First-principles data

## freestanding Hf0.5Zr0.5O2 membrane with (-111) faces and 6 cation layers, derived from the monoclinic P21/c polymorph, Hf/Zr alternating plane by plane, clean surfaces, 1 substitutional Zn at Hf sites with 1 O vacancy in a 44 Å² lateral cell, dopants in the second cation layer from the surface
r2SCAN+rVV10 results
remark: not checked against measurements
average effective coordination number of Zn: 5.2
mean Zn–ligand bond length: 2.098 Å
average Bader charge of Zn: 1.38 e
minimum distance r_min from Zn to the O vacancy site: 2.16 Å
bond-vector change averaged over bonds far from the dopants: 0.06 Å